Computed values

Within OFR2, cubic CrIr3 (Pm-3m) (remark: doubtful: the average over energy may be far from the value at the Fermi level itself, and can even change the other way) is found to have a density of states within about 0.4 eV of the Fermi level of 0.728 states/eV per atom and a spin polarisation near the Fermi level of 36.63 %.

Within LDA, Cd substituting for Y (site 2 of 2) in YSi3 (I4/mmm) (1 in 8) (remark: doubtful) is found to have a density of states within about 0.4 eV of the Fermi level of 0.379 states/eV per atom.

trigonal ordered Hf0.625Zr0.375C (P3m1) was studied in PBEsol, where its density of states within about 0.4 eV of the Fermi level equals 0.165 states/eV per atom.

Within r2SCAN, O-site F (F_O) in delafossite CoO2Pt (1 in 14) is found to have a density of states within about 0.4 eV of the Fermi level of 0.337 states/eV per atom.

Ti5Mo3C2N2 (C2) was studied in PBEsol, where its density of states within about 0.4 eV of the Fermi level equals 0.651 states/eV per atom.

monoclinic Ga8Ru3Y3 (C2/m) was studied in HSE06, where its density of states within about 0.4 eV of the Fermi level equals 0.385 states/eV per atom.

Within PBEsol, Ti-site Zr (Zr_Ti) (8-fold site) in hexagonal OSi3Ti5 (P63/mcm) (3.33% Zr) is found to have a density of states within about 0.4 eV of the Fermi level of 0.547 states/eV per atom.

Within r2SCAN, tetragonal Ni2PdSi2 (P4/mbm) is found to have a density of states within about 0.4 eV of the Fermi level of 0.164 states/eV per atom.

A neutral U-on-Al antisite (12-fold site) in UCu4Al8 (I4/mmm) (26-atom cell) was studied in r2SCAN, where its density of states within about 0.4 eV of the Fermi level equals 0.540 states/eV per atom, its spin polarisation near the Fermi level equals 16.96 %, its net spin moment of the cell equals 4.969 μB and its largest spin moment on one atom equals 1.622 μB.

B-site Se (Se_B) in trigonal B2Nb (P-3m1) (1 in 36) was studied in HSE06, where its density of states within about 0.4 eV of the Fermi level equals 0.331 states/eV per atom.

Within HSE06, a neutral vanadium monovacancy (v_V) in rhombohedral C5Ti2VZr2 (R-3m) (40-atom cell) is found to have a density of states within about 0.4 eV of the Fermi level of 0.211 states/eV per atom.

Ge substituting for Ti in corundum-type Ti2O3 (R-3c) (1 in 16) was studied in HSE06, where its density of states within about 0.4 eV of the Fermi level equals 0.027 states/eV per atom.

Within HSE06, Ti-site La (La_Ti) in B2 RuTi (12.5% La) is found to have a density of states within about 0.4 eV of the Fermi level of 0.245 states/eV per atom.

Within BEEF-vdW, Cu-site Pd (Pd_Cu) (site 3 of 3) in tetragonal Cu4Ga3SnSr2 (P-4m2) (12.5% Pd) is found to have a density of states within about 0.4 eV of the Fermi level of 0.471 states/eV per atom.

Within PBEsol, tetragonal Cu4Sn (P4/nbm) is found to have a density of states within about 0.4 eV of the Fermi level of 0.309 states/eV per atom and a highest zone-centre vibration of the computed cell of 270.7 cm⁻¹.

V6Cr3MoAl2 (I4mm) was studied in r2SCAN, where its density of states within about 0.4 eV of the Fermi level equals 0.810 states/eV per atom and its energy of mixing from V3Cr2Al and V3Mo2Al in the P4/mmm structure equals 14.48 meV/atom.

Within PBEsol+D3(BJ), α-B2Mo is found to have a density of states within about 0.4 eV of the Fermi level of 0.480 states/eV per atom.

Ir4SeO7 (P1) (middle pair) was studied in HSE12s, where its density of states within about 0.4 eV of the Fermi level equals 0.394 states/eV per atom.

Within r2SCAN, a neutral C interstitial in Yb5Sn3 (I4/mcm) (32-atom cell) (remark: doubtful) is found to have a density of states within about 0.4 eV of the Fermi level of 8.114 states/eV per atom.

Se-site Te (Te_Se) (site 3 of 5) in monoclinic Mo3NbS3Se5 (Cm) (1 in 10) was studied in LDA, where its density of states within about 0.4 eV of the Fermi level equals 0.349 states/eV per atom.

A neutral Hf vacancy (11-fold site) in Hf6CuAs2 (P31m) (27-atom cell) was studied in r²SCAN+rVV10, where its density of states within about 0.4 eV of the Fermi level equals 0.720 states/eV per atom.

Within HSE06, In substituting for Si in Sc3SiC (Pm-3m) (25% In) is found to have a density of states within about 0.4 eV of the Fermi level of 0.301 states/eV per atom.

A neutral Co-on-Pt antisite defect (Co_Pt) in tetragonal CoNb2Pt (P4/mmm) (32-atom cell) was studied in PBEsol, where its density of states within about 0.4 eV of the Fermi level equals 0.890 states/eV per atom.

Within SCAN+rVV10, orthorhombic SbSeTi (Immm) is found to have a density of states within about 0.4 eV of the Fermi level of 0.308 states/eV per atom.